With r2SCAN, we obtain for CIn$_4$N$_{12}$Zr$_{16}$ in P6$_3$mc, No. 186 (treated as non-magnetic) a calculated band gap of 0.00 eV.
With r2SCAN, we obtain for Th2Co2Tl in P4/mbm a magnetic moment of 0.00 μB per atom.